First-principles data

monoclinic HfO2 (P21/c), Al on Hf's site next to interstitial H, net spin 1 μB at charge -1 and 0 μB at charge -2, in a metastable form at charge -2 by HSE06 + one-dimensional multiphonon theory (remark: one charge is never the lowest (negative U); a lower electronic state was found; one charge would lose its carrier to a band; depends on the cell's size; such values missed their lab check badly, and real capture can be far faster) → direct multiphonon electron capture cross-section at 300 K, charge state -1 8.5e-20 cm², direct multiphonon electron capture cross-section at 150 K, charge state -1 6.5e-23 cm², direct multiphonon electron capture cross-section at 450 K, charge state -1 1.6e-18 cm², nonradiative electron capture coefficient at 300 K, direct multiphonon emission, for a center initially in charge state -1 7.9e-13 cm³/s, activation energy of the electron capture cross-section near 300 K, charge state -1 0.21 eV